1. CaNH (No. 107): r2SCAN meta-GGA atomic volume 11.7 Å^3/atom
2. La24YGa7O48 (No. 8): r²SCANh atomic volume 15.9 Å^3/atom